DFT results

1. Zr2VAl3 (R-3m, no. 166), -1.2% uniaxial strain along [0001]: DFT (LDA) DOS within ~0.2 eV of E_F 1.043 states/eV per atom, max. atomic spin moment m_s 0.000 μB, spin polarization near E_F -2.17 %
2. Ta3Ga2B2 (Immm, no. 71): DFT-r2SCAN average volume per atom 13 Å³/atom
3. Ti2CN4 (P-3m1): DFT-HSE06 (remark: doubtful) formation enthalpy -0.9 eV per atom
4. LiYBr4 (C2/m): HSE06+D3 frequency of the lowest Γ-point optical mode (negative values denote imaginary frequencies) 52.87 1/cm
5. K2CaTe2 (Ibam): PET-OMAD-S+D3(BJ) (machine-learned potential) average volume per atom 39 Å³/atom
6. TaOs2In (Fm-3m): DFT-HSE06 longitudinal wave velocity of the polycrystalline aggregate 5.221 km/s, transverse sound velocity v_t of the polycrystalline aggregate 2.926 km/s, θ_D^el 384.4 K
7. SrLu2Se4 (Fd-3m, no. 227): DFT-PBEsol Hill shear modulus 6.05 GPa, isotropic Young's modulus in the Voigt–Reuss–Hill (VRH) scheme 17.47 GPa, C11 52.29 GPa, C12 51.12 GPa, C44 17.46 GPa
8. Sr4GeTeI2 (P2/m, no. 10), +3% uniaxial strain along [100], other dimensions held: rev-vdW-DF2 (remark: doubtful: the gap is so narrow that the bands may be crossed or inverted) calculated electronic band gap 0.1 eV
9. ZrTe (P4/nmm, no. 129), +2.4% biaxial strain in the (001) plane: PET-OMAD-S+D3(BJ) (machine-learned potential) E_strain 14.26 meV per atom, half-trace of the in-plane stress tensor (compression negative) 3.645 GPa
10. MoNb4N5 (P-6m2, no. 187): DFT (LDA) DOS within ~0.2 eV of E_F 0.230 states/eV per atom
11. SrSiO3 (Pm-3m, no. 221), -1.6% uniaxial strain along [110]: DFT-HSE06 calculated electronic band gap 4.7 eV
12. KLiO (P4/nmm): DFT (LDA) orientationally averaged effective hole mass (harmonic average) 1.874 m₀
13. MgCd2O3 (P-3m1, no. 164): DFT-PBEsol average volume per atom 12 Å³/atom
14. IrCu (P4/nmm): DFT-PBEsol incompressibility 246 GPa
15. ordered NbGa0.5Al1.5 (R-3m, no. 166), at 9 GPa: MACE-MPA-0 (machine-learned potential) (remark: without LO-TO splitting) maximum zone-center phonon frequency (no LO-TO splitting) 585 1/cm
16. Ba2CdSbO6 (Fm-3m): DFT-r2SCAN calculated electronic band gap 0.0 eV